First-principles data

| crystal | space group | system | functional | remark | result |
|---|---|---|---|---|---|
| ZrCoNiSn (1 1 0) | F-43m | 4.4 Å film | HSE06 | - | calculated band-gap energy 0.00 eV |
| La8Ir3PdAu4 | R-3m | Pd_{Au} (q = 0) defect (site 1 of 2), 32-atom cell | vdW-DF-C09 | - | N(E) within ~0.4 eV of E_F 0.557 states/eV per atom |
| Ga3Al20InSb24 | P31m | - | HSE06 | - | lattice constant a 7.547 Å; c-axis lattice parameter 28.70 Å |
| CaIr2SiGe (1 0 0) | I4mm | 4.1 Å film | v2-sregTM | - | N(E) within ~0.2 eV of E_F 0.646 states/eV per atom |
| ScHfCu | I4mm | neutral Hf interstitial, 27-atom cell | r²SCAN | - | N(E) within ~0.4 eV of E_F 0.952 states/eV per atom |
| Ir4InSe8 | I-4m2 | Ru_{Ir} defect, 1 in 8 | OFR2 | doubtful: it includes the strain energy of another functional's geometry | substitution energy E_sub 0.23 eV |
| BaMg8Al4 | I4/mmm | V_{Mg} (q = 0) defect (10-fold site), 52-atom cell, from the pure elements | r²SCAN+D3(BJ)+SOC | doubtful: it includes the strain energy of another functional's geometry | defect formation enthalpy ΔH_f 1.07 eV |
| ZrIrPdAl | F-43m | (110) surface, 6.7 Å film | HSE06 | doubtful: it includes the strain energy of another functional's geometry | surface energy per unit area 1.59 J/m² |
| ZnVO3 | P-1 | - | r²SCAN | - | maximum atom-resolved spin moment 0.803 Bohr magnetons |
| Zn2Cd2SSe2Te | Amm2 | - | HSE06 | - | calculated band-gap energy 1.44 eV |
| TiCu7Au2 | C2/m | - | LDA | doubtful: it includes the strain energy of another functional's geometry | heat of formation -0.04 eV per atom |
| InHBr | C2/m | - | LDA | doubtful: it includes the strain energy of another functional's geometry | heat of formation -0.50 eV per atom |